First-principles data

Zr3Ir2Cu (P4/mmm) | vdW-DF-cx | density of states within about 0.2 eV of the Fermi level: 0.706 states/eV per atom
Nb₂Mo₂CN₂ (Imm2, no. 44) | HSE | density of states within about 0.2 eV of the Fermi level: 0.297 states/eV per atom